First-principles data

compound  symmetry  system  theory  remark  result
hydroxylated monoclinic ZrO2(-111), with 4.5 bridging OH per nm²  -  C atom (bonded to 2 H, C and Zn) of intact adsorbed ZnEt2, coverage 0.75 per nm²  r²SCAN+rVV10  a bond of the surface opens  internuclear distance of the carbon-hydrogen bond 1.10 angstrom; C–C bond length 1.53 angstrom; internuclear distance of the carbon-zinc bond 1.99 angstrom; perpendicular height above the outermost heavy atom of the adsorbate-free substrate 1.5 angstrom
gaseous Fe(C6H6)(C4H6)  -  name: (benzene)(butadiene)iron  PBE0-D3(BJ)//ωB97X-D3(BJ)  not checked against measurements; the double hybrid and the other functionals disagree; the ion is at best metastable  adiabatic electron affinity 0.07 eV; VDE of the anion 1.18 eV
indium phosphide  F-43m  O_P at the P core of the 90° Shockley partial dislocation, Burgers vector 1/6⟨112⟩, line along ⟨110⟩, glide plane (111), core structure: glide set, with the double-period reconstruction, one defect per 16.7 Å of line  dielectric-dependent r²SCAN hybrid on r²SCAN geometries  the same calculation in r2SCAN missed its lab check in Si; includes the potential of a charged line, which depends on the cell  defect–dislocation binding energy at midgap E_F, q = -1 at the core and q = +1 in the bulk, positive for attraction 1.31 eV
XeF2 adsorbed on bare MgO(100)  -  coverage 0.71 per nm², intact  HSE06-D3//r²SCAN+rVV10  not checked against measurements; at best metastable, as a reacted form is lower in r2SCAN+rVV10  adsorption energy E_ads (negative = exothermic) -0.59 eV